First-principles data

Calculations on RhIrSe3 [R3c] with r2SCAN+rVV10 yield an E_f of -0.41 eV/atom.